Crystal & Space group & System & Functional & Remark & Result \\
\hline
La4AlGa3 & Cm & +2% biaxial strain in the (001) plane & CHGNet 0.3.0 (machine-learned potential) & doubtful: it relaxed to a cell whose proportions differ from the given one's by over 8% & ΔE vs. the undeformed cell 2.635 meV per atom; mean in-plane normal stress in the tension-positive convention 0.754 GPa \\
KAuSe$_2$ & P4/mbm & (100) in-plane biaxial strain of -1% & BEEF-vdW & - & ΔE vs. the undeformed cell 1.052 meV per atom; mean in-plane normal stress in the tension-positive convention -0.557 GPa \\
kesterite Ag$_2$ZnSiS$_4$ & - & +1.6% strain along [110], no Poisson relaxation & PBEsol & - & ΔE vs. the undeformed cell 1.805 meV per atom; σ (uniaxial, tension positive) 1.768 GPa \\
CdHg$_2$Zn$_2$Se$_5$ & I$\bar{4}$m2 & (001) in-plane biaxial strain of +2% & Stillinger-Weber (force field) & - & ΔE vs. the undeformed cell 5.385 meV per atom; mean in-plane normal stress in the tension-positive convention 1.648 GPa \\
Hg$_2$ZnSeTe$_2$ & Imm2 & -3.6% strain along [100], no Poisson relaxation & PBEsol & - & ΔE vs. the undeformed cell 9.430 meV per atom; σ (uniaxial, tension positive) -2.837 GPa \\
ZrNbSb & I4/mmm & (100) in-plane biaxial strain of -2% & PET-MAD-S 1.6 (machine-learned potential) & - & ΔE vs. the undeformed cell 3.881 meV per atom; mean in-plane normal stress in the tension-positive convention -1.391 GPa \\
MnCo$_3$Ga$_4$ & P4/mmm & +3% strain along [001], no Poisson relaxation & PET-OMat-S (machine-learned potential) & doubtful: it relaxed to a cell whose proportions differ from the given one's by over 8% & ΔE vs. the undeformed cell 5.640 meV per atom; σ (uniaxial, tension positive) 4.753 GPa \\
cubic CdTe & - & (111) in-plane biaxial strain of +2% & CHGNet 0.3.0+D3(BJ) (machine-learned potential) & - & ΔE vs. the undeformed cell 0.044 meV per atom; mean in-plane normal stress in the tension-positive convention -0.031 GPa \\